WC predicts that Li2Rb2SSe (P4mm) has an E_form of -1.33 eV per atom.

PBEsol gives Cu2Hg2MgSr (P-3m1) an E_form of -0.24 eV per atom.

PET-MAD-S 1.6 (machine-learned potential) predicts that MgS2TeZn2 (Imm2) has an E_form of -1.01 eV per atom.

r2SCAN gives Ge2O7SnZr (C2) an E_form of -2.19 eV per atom.

HSE06 gives Zn2SnS4 (I-42m) an E_form of -0.71 eV per atom.

PBEsol gives MgRh3Ti2 (P4/mmm) an E_form of -0.76 eV per atom.

PET-OMAD-S (machine-learned potential) gives Al3BP4 (P-4m2) an E_form of -0.36 eV per atom.

PBEsol predicts that bixbyite In2O3 has an E_form of -1.65 eV per atom. Experimentally, it has a formation enthalpy of -221.3 kcal/mol (298 K).

LDA gives Cd2La2NSb2 (I4/mmm) an E_form of -0.72 eV per atom.

rMS-RPBEl predicts that Al2CuNiPt2 (R3m) has an E_form of -0.39 eV per atom.

r2SCAN predicts that Ag2BiBr3Cl3Na (P1) has an E_form of -1.06 eV per atom.

WC predicts that LaAgMgCd4 (P4/mmm) has an E_form of -0.12 eV per atom.

r2SCAN predicts that In5N6Sc (P3m1) has an E_form of -0.40 eV per atom.

RPA@r2SCAN predicts that YZrB4 (P6/mmm) has an E_form of -0.86 eV per atom.

AM05 predicts that hexagonal La2O3 has an E_form of -3.45 eV per atom. When it is measured, the formation enthalpy is -1793.7 kJ/mol (A-type hexagonal).

LDA gives AlCuPtTi (F-43m) (remark: doubtful: it includes the strain energy of another functional's geometry) an E_form of -0.72 eV per atom.